* PbMnMgF6 (P312): PET-OMat-S (machine-learned potential) C44 34.31 GPa, ν (Hill average) 0.321, longitudinal sound speed in the polycrystalline material 4.511 km/s, polycrystalline transverse sound velocity 2.316 km/s, θD from elastic constants 310.8 K
* CH4N2Se (Pmc21), at 1 GPa: DD-r²SCANH calculated bandgap energy 5.25 eV
* ordered W0.5Mo0.5S0.5Te1.5 (P3m1): rev-vdW-DF2 atomic volume 23.4 A^3/atom
* AgPtCuAl5 (P4mm), uniaxial strain ε = -0.75% along [001]: DFT-r2SCAN cell parameter a 2.835 Å, lattice parameter c 14.88 Å, density ρ 6.962 g/cm³, nearest-neighbor distance averaged over all atoms 2.670 Å, shortest Pt–neighbor distance in the first coordination shell 2.642 Å, maximum first-shell Pt–neighbour separation r_max 2.835 Å
* Ag5PdAl (P1), under 4 GPa pressure: DFT-r2SCAN atomic volume 16.0 A^3/atom
* ordered CoZnSn0.5Si0.5 (Amm2): MACE-MPA-0 (machine-learned potential) (remark: without LO-TO splitting) highest-frequency Γ mode without LO–TO splitting 299 cm-1
* CoMo2Ru3 (P-6m2): SevenNet-0 (machine-learned potential) C11 287.8 GPa, C12 304.9 GPa, C13 207.1 GPa, C33 343.2 GPa, C44 16.10 GPa
* YAgCuSn (F-43m), at the lattice parameters of YAgCuPb: WC electronic DOS in a window of about ±0.2 eV centered on the Fermi energy 0.345 states/eV per atom